First-principles data

r²SCAN+rVV10 predicts that Bi4RhLa2 [P-4m2] has a lanthanum 5d occupation number per atom of 2.1, a lanthanum 4f occupation number per atom of 0.2, an occupied La 4f band center relative to the Fermi level of -1.34 eV, a rhodium 4d occupation number per atom of 8.4, an occupied Rh 4d band center relative to the Fermi level of -2.27 eV and a bismuth 6s occupation number per atom of 1.7.